Simulation summary

| Formula | Space group | System | Functional | Remark | Result |
|---|---|---|---|---|---|
| SiH2Cl2 adsorbed on bare tetragonal W2N(001), of the β-Mo2N type | - | coverage 0.68 per nm², intact | r2SCAN+rVV10 | the surface is metastable, as it has a lower form; at best metastable, as a reacted form is lower in r2SCAN+rVV10 | slab deformation energy 0.08 eV; deformation energy of the adsorbate 0.04 eV; adsorbate-surface interaction energy E_int at the adsorbed geometry -1.16 eV; non-local van der Waals contribution to the adsorption energy -0.45 eV; ΔZPVE upon adsorption 0.01 eV; highest harmonic ν̃ of the adsorbate 2256 cm-1 |
| gas-phase reaction InH2(CF3) → InH2 + CF3 | - | - | a collision-limit estimate on r2SCAN-D4//PBE0-D3(BJ) | not checked against measurements | log10 k∞ (s⁻¹), upper bound, 400 °C -1.2 |
| the reaction SiH4* → SiH3* + H* on Si-terminated tetragonal MoSi2(112) precovered with 6.5 Br per nm² | - | 1.24 nm² cell | RPBE//rev-vdW-DF2 | not checked against measurements; the surface itself rearranges; the layer rearranges into a higher form than its reference, and a lower one may exist; the layer has a lower arrangement that the search missed | ΔrE for separately adsorbed species 0.47 eV |
| non-crystalline GeSe₂ | - | reaction Ge-Se + HBr → Ge-Br + H-Se of one molecule with one Ge-Se bond, scission of one 2.44 Å bond chosen for its low-energy product, with 2 Se around the attacked germanium and 2 Ge subtending 94° at the leaving selenium | r2SCAN+rVV10 | barely checked against measurements; a learned potential made the glass; probably about 0.2 eV too low, to judge by coupled cluster on molecules; leaves out any barrier to the bond's final parting | relative TS energy ΔETS (w.r.t. the gas-phase reactant and guest-free glass) 0.27 eV; ΔE‡ relative to the molecule's lowest minimum beside the bond 0.37 eV |
| o-hafnium oxide | Pca2₁ | complex formed by N at the O position and Zr at the Hf position, charge 0, spin 1/2, on the O site with 3 Hf at a mean 2.10 Å, about C1 symmetry, nucleus: O with 4 Hf at 2.13 to 2.24 Å, 2.78 Å from the atom with the most spin | r2SCAN on HSE06 geometries | the electron may be partly the host's own | electric quadrupole interaction constant eQV_zz/h of O-17 -1.58 MHz; atomic spin population (Voronoi partitioning) 0.026 electrons |
| clean GaN(0001)-(2×2) surface with Ga adatoms | - | neutral Y atom on Ga's site, lateral cell area of 1.05 nm² | RPBE//r2SCAN+rVV10 | r2SCAN+rVV10 missed its lab check; includes a rearrangement of the surface | adatom-bearing-site surface segregation energy relative to the fifth atomic layer (negative if favorable) -0.33 eV; threefold-site surface segregation energy relative to the fifth atomic layer (negative if favorable) -1.71 eV; energy of segregation to atomic layer 3 from atomic layer 5 (negative values favor segregation) -0.12 eV |
| vanadium disilicide | P6₂22 | random distribution of silicon vacancies, orientational average without atomic motion, starting from ferromagnetic order, defects on 18% of silicon positions or 12.2 out of 100 sites in the crystal | LDA + Kubo-Greenwood on PBEsol geometries | the host has few or slow carriers, so it may be off severalfold; the lattice partly rebuilt itself on relaxing; a cell changed shape, which a film might not allow | spin-resolved residual resistivity for spin aligned with the starting magnetization 410 μΩ·cm; residual resistivity ρ_↓ of the spin channel antiparallel to the initial magnetic moments 410 μΩ·cm |
| bixbyite In2O3 | Ia-3 | Ir on In's site, on the In site with 6 O neighbours at a mean 2.18 Å, net spin 3 μB at charge +3 and 2 μB at charge +2 | DD-r2SCAN | such values missed their lab check | reorganisation energy λ for q = +3, starting at the q = +2 equilibrium geometry 0.73 eV; S (q = +3, from the q = +2 geometry) 17; accepting-mode phonon energy ħΩ for charge state +3, along the +3/+2 configuration coordinate 36 meV; reorganisation energy λ for q = +2, starting at the q = +3 equilibrium geometry 0.76 eV; S (q = +2, from the q = +3 geometry) 17; accepting-mode phonon energy ħΩ for charge state +2, along the +3/+2 configuration coordinate 38 meV |